Computed values

Crystal, Case, Theory, Remark, Result
"Si-doped InAs (F-43m, 6.6×10²⁰ cm⁻³, 3.7% of As sites substituted)", "ordered doping with neutral centers, lattice parameters constrained to undoped r2SCAN+rVV10 values, excluding spin-orbit coupling", r²SCAN, not checked against measurements, VBM position above E_F 0.201 eV; Fermi level position below the conduction band minimum 0.319 eV
"Mg-doped InP (F-43m, 6.1×10²⁰ cm⁻³, 3.12% of In sites substituted)", "ordered doping with neutral centers, lattice parameters constrained to undoped r2SCAN+rVV10 values, excluding spin-orbit coupling", LAK on r2SCAN geometries, not checked against measurements, hole Fermi energy E_v − E_F of the undoped host at equal hole density in the rigid-band approximation 0.166 eV; N(E_F) of the undoped host with rigid bands at the same hole concentration 5.7e+21 per eV per cm³
2H-MoSe2 (P63/mmc) with Ta on 2% of the Mo sites (3.2×10²⁰ cm⁻³), "bulk layered crystal, periodic array of neutral dopants, at the undoped r2SCAN+rVV10 lattice, no spin-orbit coupling", TASK on r2SCAN+rVV10 geometries, not checked against measurements, VBM position above E_F 0.165 eV; Fermi level position below the conduction band minimum 1.360 eV
"Mg-doped GaAs (F-43m, 8.1×10²⁰ cm⁻³, 3.7% of Ga sites substituted)", "without spin-orbit coupling, periodic arrangement of neutral dopant atoms, undoped bulk r2SCAN cell dimensions", LAK on r2SCAN geometries, not checked against measurements, hole Fermi energy E_v − E_F of the undoped host at equal hole density in the rigid-band approximation 0.247 eV; N(E_F) of the undoped host with rigid bands at the same hole concentration 5.2e+21 per eV per cm³
"Ge-doped InAs (F-43m, 6.6×10²⁰ cm⁻³, 3.7% of As sites substituted)", "ordered doping with neutral centers, lattice parameters constrained to undoped r2SCAN+rVV10 values, excluding spin-orbit coupling", LAK on r2SCAN geometries, not checked against measurements, "VBM position above E_F in the charged, jellium-compensated undoped cell with the same hole count 0.195 eV"
"Si:Ga (Fd-3m, [Ga] = 9.2×10²⁰ cm⁻³, 1.85% of Si sites)", "without spin-orbit coupling, periodic arrangement of neutral dopant atoms, undoped bulk r2SCAN cell dimensions", TASK on r2SCAN geometries, not checked against measurements, "VBM position above E_F in the charged, jellium-compensated undoped cell with the same hole count 0.323 eV"
"Si-doped InP (F-43m, 6.1×10²⁰ cm⁻³, 3.12% of P sites substituted)", "ordered doping with neutral centers, lattice parameters constrained to undoped r2SCAN+rVV10 values, excluding spin-orbit coupling", TASK on r2SCAN geometries, not checked against measurements, hole Fermi energy E_v − E_F of the undoped host at equal hole density in the rigid-band approximation 0.183 eV; N(E_F) of the undoped host with rigid bands at the same hole concentration 5.1e+21 per eV per cm³
"Be-doped InAs (F-43m, 5.6×10²⁰ cm⁻³, 3.12% of In sites substituted)", "ordered doping with neutral centers, lattice parameters constrained to undoped r2SCAN+rVV10 values, excluding spin-orbit coupling", LAK on r2SCAN geometries, not checked against measurements, VBM position above E_F 0.169 eV; Fermi level position below the conduction band minimum 0.773 eV
GaN (P63mc) with Cd on 2.08% of the Ga sites (9.2×10²⁰ cm⁻³), "periodic array of neutral dopants, at the undoped r2SCAN lattice, no spin-orbit coupling", r²SCAN, not checked against measurements, hole Fermi energy E_v − E_F of the undoped host at equal hole density in the rigid-band approximation 0.133 eV; N(E_F) of the undoped host with rigid bands at the same hole concentration 1.1e+22 per eV per cm³
"C-doped InAs (F-43m, 6.6×10²⁰ cm⁻³, 3.7% of As sites substituted)", "ordered doping with neutral centers, lattice parameters constrained to undoped r2SCAN+rVV10 values, excluding spin-orbit coupling", LAK on r2SCAN geometries, not checked against measurements, hole Fermi energy E_v − E_F of the undoped host at equal hole density in the rigid-band approximation 0.196 eV; N(E_F) of the undoped host with rigid bands at the same hole concentration 5.2e+21 per eV per cm³
2H-WSe2 (P63/mmc) with Ta on 3.12% of the W sites (5.0×10²⁰ cm⁻³), "bulk layered crystal, periodic array of neutral dopants, at the undoped r2SCAN+rVV10 lattice, no spin-orbit coupling", TASK on r2SCAN+rVV10 geometries, not checked against measurements; the sampled k-points may miss some valleys, VBM position above E_F 0.230 eV; Fermi level position below the conduction band minimum 1.585 eV
"Al-doped 3C-SiC (F-43m, 7.6×10²⁰ cm⁻³, 1.56% of Si sites substituted)", "without spin-orbit coupling, periodic arrangement of neutral dopant atoms, undoped bulk r2SCAN cell dimensions", TASK on r2SCAN geometries, not checked against measurements, VBM position above E_F 0.092 eV; Fermi level position below the conduction band minimum 2.055 eV
"Ge:Tl (Fd-3m, [Tl] = 3.4×10²⁰ cm⁻³, 0.781% of Ge sites)", "neutral dopants on a regular lattice, r2SCAN cell of the dopant-free crystal, SOC off, L valley used for the CBM", LAK on r2SCAN geometries, not checked against measurements, "VBM position above E_F in the charged, jellium-compensated undoped cell with the same hole count 0.208 eV"
2H-WS2 (P63/mmc) with Nb on 2% of the W sites (3.7×10²⁰ cm⁻³), "bulk layered crystal, periodic array of neutral dopants, at the undoped r2SCAN+rVV10 lattice, no spin-orbit coupling", TASK on r2SCAN+rVV10 geometries, not checked against measurements, VBM position above E_F 0.258 eV; Fermi level position below the conduction band minimum 1.599 eV
P6_3mc GaN with a substitutional Zn_Ga concentration of 6.1×10²⁰ cm⁻³ (1.39% of Ga sites), "without spin-orbit coupling, periodic arrangement of neutral dopant atoms, undoped bulk r2SCAN cell dimensions", LAK on r2SCAN geometries, not checked against measurements, hole Fermi energy E_v − E_F of the undoped host at equal hole density in the rigid-band approximation 0.103 eV; N(E_F) of the undoped host with rigid bands at the same hole concentration 9.6e+21 per eV per cm³
"Tl-doped SiGe (F-43m, 6.25% of Ge sites substituted, 1.5×10²¹ cm⁻³)", "atomically ordered alloy, neutral dopants on a regular lattice, r2SCAN cell of the dopant-free crystal, SOC off", HSE06 on r2SCAN geometries, not checked against measurements, hole Fermi energy E_v − E_F of the undoped host at equal hole density in the rigid-band approximation 0.446 eV; N(E_F) of the undoped host with rigid bands at the same hole concentration 5.4e+21 per eV per cm³